[DFT-r2SCAN] Cs2UI4Br2 (space group I4/mmm) (remark: doubtful: the cell and its end members may not have kept one structure): mixing energy relative to Cs2UBr6 and Cs2UI6 in the Fm-3m structure = -20.06 meV per atom
[DFT-HSE06] Cs2UI2Br4 (space group I4/mmm) (remark: doubtful: it includes the strain energy of another functional's geometry): mixing energy relative to Cs2UBr6 and Cs2UI6 in the Fm-3m structure = -47.48 meV per atom